DFT results

SiO<sub>2</sub>/4H-SiC (polar faces), C vacancy (charge 0; 6.4 Å into the 4H-SiC from the interface at the Si face (0001) of 4H-SiC; nearest its centre are Si at 1.8 Å, Si at 1.8 Å and Si at 1.9 Å) in a stack
functional: PBEsol on HSE06 geometries
remark: atoms' shifts narrowly missed their lab check; one small model of the interface
defect-induced C 1s XPS binding energy shift in the initial-state approximation, averaged over the 2 atoms forming the lower-valued of 2 sets located 3.1 Å from the center of the defect: -0.06 eV
defect-induced C 1s core-level binding energy shift (initial-state approximation, mean of 3 atoms at 3.1 Å from the defect centre, higher-valued of 2 groups there): 0.00 eV
defect-induced C 1s XPS binding energy shift in the initial-state approximation, averaged over the 2 atoms forming the lower-valued of 2 sets located 3.2 Å from the center of the defect: -0.08 eV
defect-induced C 1s core-level binding energy shift (initial-state approximation, single atom at 3.2 Å from the defect centre, higher-valued of 2 groups there): -0.04 eV
initial-state Si 2p binding energy shift due to the defect, for a single atom 3.2 Å from the defect centre: -0.01 eV